Calculated properties

cubic TaRuRhGa (space group F-43m, no. 216) | TPSS | formation energy: -0.53 eV atom⁻¹
cubic MnNi₇ (space group Fm-3m, no. 225) | DFT-LDA | formation energy: 0.00 eV atom⁻¹
rhombohedral Sc₂ZnTiO₆ (space group R-3, no. 148) | r2SCAN meta-GGA | formation energy: -3.16 eV atom⁻¹
hexagonal Zr₆CuSi₂ (space group P-62m, no. 189) | HSE06 hybrid DFT | formation energy: -0.51 eV atom⁻¹
hexagonal CuSn (space group P6/mmm, no. 191) | PET-OMat-S (machine-learned potential) | formation energy: 0.04 eV atom⁻¹
hexagonal K₂Zn₂PAs (space group P-6m2, no. 187) | PET-OMat-S (machine-learned potential) | formation energy: -0.46 eV atom⁻¹
trigonal K₆O₂Te (space group P-31m, no. 162) | SevenNet-l3i5 (machine-learned potential) | formation energy: -1.06 eV atom⁻¹
orthorhombic In₂AlBN₄ (space group Amm2, no. 38) | r2SCAN meta-GGA (remark: doubtful: two programs disagree under PBEsol) | formation energy: -0.38 eV atom⁻¹
monoclinic Fe₉Ge (space group C2/m, no. 12) | DFT-LDA (remark: doubtful: it includes the strain energy of another functional's geometry) | formation energy: 0.02 eV atom⁻¹
tetragonal SrPbMo₂O₈ (space group I-4, no. 82) | DFT-LDA (remark: doubtful: it includes the strain energy of another functional's geometry) | formation energy: -2.48 eV atom⁻¹
tetragonal Cu₂ZnPbS₄ (space group I-42m, no. 121) | HSE06 hybrid DFT | formation energy: -0.46 eV atom⁻¹
trigonal Li₃YSc₂S₃Te₃ (space group P31m, no. 157) | DFT (PBEsol) | formation energy: -1.48 eV atom⁻¹
hexagonal CaIrAs (space group P-6m2, no. 187) | DFT (PBEsol) | formation energy: -0.66 eV atom⁻¹
rhombohedral BaIr₂Cd (space group R-3m, no. 166) | DFT-LDA | formation energy: -0.02 eV atom⁻¹
rhombohedral RbCs₄AuP₂ (space group R-3m, no. 166) | HSE06 hybrid DFT | formation energy: -0.31 eV atom⁻¹
monoclinic InGaAsSb (space group Cc, no. 9) | HSE06 hybrid DFT | formation energy: -0.31 eV atom⁻¹
rhombohedral VTaC (space group R3m, no. 160) | mBEEF (remark: doubtful: it includes the strain energy of another functional's geometry) | formation energy: -0.40 eV atom⁻¹
rhombohedral BaBiO₃ (space group R-3, no. 148) | r2SCAN meta-GGA | formation energy: -1.99 eV atom⁻¹
cubic ScAgCuIn (space group F-43m, no. 216) | DFT (PBEsol) | formation energy: -0.33 eV atom⁻¹
monoclinic InGa₂AlP₃Sb (space group Cm, no. 8) | r2SCAN+D3(BJ) (remark: doubtful: it includes the strain energy of another functional's geometry) | formation energy: -0.37 eV atom⁻¹
tetragonal RbNaTl₂Si₂ (space group P4mm, no. 99) | r2SCAN meta-GGA | formation energy: 0.19 eV atom⁻¹
ScSb2 (space group I4/mcm) | vdW-DF-C09 | formation energy: -0.62 eV atom⁻¹
orthorhombic Ba₄Mg₂PtAuSn₄ (space group Imm2, no. 44) | PET-OMat-S (machine-learned potential) | formation energy: -0.60 eV atom⁻¹
monoclinic AlSn₂GeC₃N (space group Pm, no. 6) | DFT-LDA | formation energy: 0.20 eV atom⁻¹
tetragonal Cd₂SnSiSb₄ (space group I-4, no. 82) | HSE06 hybrid DFT | formation energy: -0.05 eV atom⁻¹
tetragonal ordered Cs₁.₅K₀.₅Te (space group P-4m2, no. 115) | MS2 (remark: doubtful: it includes the strain energy of another functional's geometry) | formation energy: -1.08 eV atom⁻¹
hexagonal BaCuP (space group P6₃/mmc, no. 194) | DFT-LDA | formation energy: -0.79 eV atom⁻¹
hexagonal Ta₂WMoP₄ (space group P-6m2, no. 187) | vdW-DF2 | formation energy: -0.47 eV atom⁻¹
rhombohedral Cu₂Ge₂STe₃ (space group R3m, no. 160) | MACE-MPA-0 (machine-learned potential) | formation energy: -0.04 eV atom⁻¹
SrPb2Te3 (space group P-3m1) | MS0 | formation energy: -0.84 eV atom⁻¹
cubic HfIrCoAl (space group F-43m, no. 216) | PET-OMat-S (machine-learned potential) | formation energy: -0.79 eV atom⁻¹
RbLiZnO2 (space group I-4m2) | DFT (PBEsol) | formation energy: -1.56 eV atom⁻¹